compound & space group & case & functional & remark & result \\
\hline
In$_5$Ga$_3$Te$_8$ & I4/mmm & neutral antisite gallium on the tellurium sublattice (Ga$_{\mathrm{Te}}$) (next to 1 Ga and 5 In), 32-atom cell, from the pure elements & DFT (r2SCAN) & - & formation energy 1.05 eV \\
Cd$_2$HgTe$_3$ (010) surface & Imm2 & 13.8 Å film & hybrid DFT (HSE06) & - & electron affinity 4.01 eV \\
Ta3TiC4 & I4/mmm & (100) surface, 11.0 Å film & DFT (r2SCAN) & - & density of states within about 0.2 eV of the Fermi level 0.391 states/eV per atom \\
AlGaSeSTe & Cc & - & DFT-PBEsol & doubtful & hole mass (harmonic mean over directions) 1.628 m_e \\
CaZrAsPO$_8$ & Cm & - & BEEF-vdW & - & energy of mixing from CaZrP2O8 and CaZrAs2O8 in the C2/m structure 5.485 meV/atom \\
CaIn2Bi & P4/mmm & neutral In vacancy, 32-atom cell & vdW-DF-C09 & - & density of states within about 0.4 eV of the Fermi level 0.453 states/eV per atom \\
In$_5$GaTe$_4$Se$_2$ & P3m1 & - & SOGGA & - & density of states within about 0.4 eV of the Fermi level 0.433 states/eV per atom \\
HfPtGe & Pnma & (001) surface, 7.6 Å film & DFT (r2SCAN) & - & mean distance to the nearest neighbour 2.589 Å; distance between the film's outermost nuclei 6.427 Å; shortest distance between two atoms 2.518 Å \\